First-principles data

| formula | symmetry | theory | result |
|---|---|---|---|
| Mg2Pt2Al3 | C2/m | r²SCAN | Vzz(Mg) -1.99 ×10²¹ V/m²; EFG asymmetry (Mg) 0.47; magnitude of the Mg quadrupole coupling constant 9.55 MHz; highest ν_NQR(Mg) 2.75 MHz |
| GaLiO8W2 | P2/c | r²SCAN | linear pressure coefficient of Eg 12.1 meV/GPa; calculated derivative of the band gap with respect to ln V -1.30 eV; calculated direct band gap deformation potential ∂Eg,dir/∂ln V -1.21 eV; bulk modulus 107 GPa |